{"compound": "Ni2GaAs", "space_group": "Pmc21", "system": "(010) surface, 11.4 Å film", "method": "PET-OMat-S (machine-learned potential)", "surface energy [J/m^2]": 1.27}
{"compound": "lithium (Li)", "space_group": "Fm-3m, #225", "system": "(110) surface, 6.1 Å thick film", "method": "GGA-PBEsol", "surface energy [J/m^2]": 0.56}
{"compound": "Li2AgF6 (100)", "space_group": "P42/mnm, #136", "system": "9.5 Å thick film", "method": "GGA-PBEsol", "surface energy [J/m^2]": 0.30}
{"compound": "Ag2CuAl (010)", "space_group": "Cm, #8", "system": "4.4 Å thick film", "method": "GGA-PBEsol", "surface energy [J/m^2]": 1.45}
{"compound": "Cu2HfP2 (10-11)", "space_group": "P-3m1, #164", "system": "8.6 Å thick film", "method": "GGA-PBEsol", "surface energy [J/m^2]": 1.84}
{"compound": "titanium dioxide-II (001)", "system": "9.8 Å thick film", "measured": "TiO2 (rutile, P42/mnm): mean surface energy 2.2 J/m² (calorimetry)", "method": "r²SCAN", "surface energy [J/m^2]": 1.31}
{"compound": "WMo2", "space_group": "Fmmm", "system": "(010) surface, 8.9 Å film", "method": "EAM (force field)", "surface energy [J/m^2]": 2.31}
{"compound": "Na3Ag2F5 (010)", "space_group": "Immm, #71", "system": "9.7 Å thick film", "method": "SevenNet-0 (machine-learned potential)", "surface energy [J/m^2]": 0.24}
{"compound": "VTaO4 (100)", "space_group": "Cmmm, #65", "system": "9.9 Å thick film", "method": "GGA-PBE", "surface energy [J/m^2]": 1.01}
{"compound": "ScAlN2 (10-10)", "space_group": "R-3m, #166", "system": "3.5 Å thick film", "method": "GGA-PBE", "remark": "doubtful: it includes the strain energy of another functional's geometry", "surface energy [J/m^2]": 2.26}
{"compound": "ScGaO3 (100)", "space_group": "C2/m, #12", "system": "19.0 Å thick film", "method": "MACE-MPA-0+D3(BJ) (machine-learned potential)", "surface energy [J/m^2]": 0.84}
{"compound": "TiAl2", "space_group": "Cmmm", "system": "(100) surface, 5.9 Å film", "method": "RPBE", "remark": "doubtful: it includes the strain energy of another functional's geometry", "surface energy [J/m^2]": 1.60}
{"compound": "InGaBAs3 (11-20)", "space_group": "P3m1, #156", "system": "5.9 Å thick film", "method": "PET-MAD-S 1.6 (machine-learned potential)", "surface energy [J/m^2]": 0.49}
{"compound": "PtAu (11-20)", "space_group": "P-6m2, #187", "system": "9.7 Å thick film", "method": "GGA-PBEsol", "surface energy [J/m^2]": 1.66}
{"compound": "NiZnSn8 (100)", "space_group": "C222, #21", "system": "9.7 Å thick film", "method": "PET-OMat-S (machine-learned potential)", "surface energy [J/m^2]": 0.50}
{"compound": "Ni2CuZn3 (110)", "space_group": "P4/mmm, #123", "system": "3.8 Å thick film", "method": "GGA-PBEsol", "surface energy [J/m^2]": 1.68}